Simulation summary

rhombohedral La₈AsP₃Se₄ [R3̄m, rhombohedral]
functional: r²SCAN+rVV10
La 5d orbital occupancy per atom: 2.0
La 4f orbital occupancy per atom: 0.2
centroid of the occupied La 4f PDOS (EF = 0): -2.39 eV
As 4s orbital occupancy per atom: 1.4
centroid of the occupied As 4s PDOS (EF = 0): -10.54 eV
As 4p orbital occupancy per atom: 3.7

monoclinic CaYAuTe₃ [C2/m, monoclinic]
functional: r²SCAN+rVV10
Y 4d orbital occupancy per atom: 1.9
Au 5d orbital occupancy per atom: 9.7
centroid of the occupied Au 5d PDOS (EF = 0): -4.54 eV
Te 5s orbital occupancy per atom: 1.8
centroid of the occupied Te 5s PDOS (EF = 0): -11.47 eV
Te 5p orbital occupancy per atom: 4.8

monoclinic Tl₃AtF₂ [P2₁/m, monoclinic]
functional: r²SCAN+rVV10
Tl 6s orbital occupancy per atom: 1.8
barycentre of the filled part of the Tl 6s band referenced to the valence band edge Ev: -3.79 eV
Tl 6p orbital occupancy per atom: 0.7
barycentre of the filled part of the Tl 6p band referenced to the valence band edge Ev: -3.15 eV
At 6p orbital occupancy per atom: 5.1
barycentre of the filled part of the At 6p band referenced to the valence band edge Ev: -1.26 eV

cubic AlV₄S₈ [F4̄3m, cubic]
functional: r2SCAN
Al 3p orbital occupancy per atom: 1.6
V 3d orbital occupancy per atom: 3.7
centroid of the occupied V 3d PDOS (EF = 0): -2.79 eV
S 3p orbital occupancy per atom: 4.6
centroid of the occupied S 3p PDOS (EF = 0): -3.95 eV

Sr2AgAu3 [Cm]
functional: r2SCAN
Ag 4d orbital occupancy per atom: 9.9
centroid of the occupied Ag 4d PDOS (EF = 0): -4.93 eV
Au 5d orbital occupancy per atom: 9.8
centroid of the occupied Au 5d PDOS (EF = 0): -4.47 eV

triclinic NaCo₂As₃O₁₀ [P1̄, triclinic]
functional: r²SCAN+U
Co 3d orbital occupancy per atom: 7.2
barycentre of the filled part of the Co 3d band referenced to the valence band edge Ev: -2.32 eV
As 4s orbital occupancy per atom: 0.5
barycentre of the filled part of the As 4s band referenced to the valence band edge Ev: -9.64 eV
As 4p orbital occupancy per atom: 1.2
barycentre of the filled part of the As 4p band referenced to the valence band edge Ev: -5.80 eV

hexagonal Ag₃Au₁₂In [P6̄m2, hexagonal]
functional: r2SCAN
Ag 4d orbital occupancy per atom: 9.9
centroid of the occupied Ag 4d PDOS (EF = 0): -4.51 eV
Au 5d orbital occupancy per atom: 9.8
centroid of the occupied Au 5d PDOS (EF = 0): -4.42 eV
In 5s orbital occupancy per atom: 1.4
centroid of the occupied In 5s PDOS (EF = 0): -6.29 eV

orthorhombic Ti₂TaMn₂ [Cmcm, orthorhombic]
functional: r2SCAN
Ti 3d orbital occupancy per atom: 2.9
centroid of the occupied Ti 3d PDOS (EF = 0): -1.63 eV
Ta 5d orbital occupancy per atom: 4.1
centroid of the occupied Ta 5d PDOS (EF = 0): -2.32 eV
Mn 3d orbital occupancy per atom: 6.0
centroid of the occupied Mn 3d PDOS (EF = 0): -1.47 eV

monoclinic ScTe₂ [C2/m, monoclinic]
functional: r²SCAN+rVV10
Sc 3d orbital occupancy per atom: 1.8
centroid of the occupied Sc 3d PDOS (EF = 0): -2.19 eV
Te 5s orbital occupancy per atom: 1.8
centroid of the occupied Te 5s PDOS (EF = 0): -11.35 eV
Te 5p orbital occupancy per atom: 4.4
centroid of the occupied Te 5p PDOS (EF = 0): -3.00 eV

Hg4OF6 [P63mc]
functional: r2SCAN
Hg 5d orbital occupancy per atom: 9.9
barycentre of the filled part of the Hg 5d band referenced to the valence band edge Ev: -4.11 eV
O 2p orbital occupancy per atom: 5.1
barycentre of the filled part of the O 2p band referenced to the valence band edge Ev: -2.61 eV
F 2p orbital occupancy per atom: 5.7
barycentre of the filled part of the F 2p band referenced to the valence band edge Ev: -2.64 eV

monoclinic C₂₄H₁₀Cl₄N₂ [C2/c, monoclinic]
functional: r²SCAN+rVV10
Cl 3p orbital occupancy per atom: 4.9
barycentre of the filled part of the Cl 3p band referenced to the valence band edge Ev: -4.41 eV

orthorhombic Ca₃In₁₁ [Immm, orthorhombic]
functional: r2SCAN
In 5s orbital occupancy per atom: 1.2
centroid of the occupied In 5s PDOS (EF = 0): -5.54 eV
In 5p orbital occupancy per atom: 2.2
centroid of the occupied In 5p PDOS (EF = 0): -3.17 eV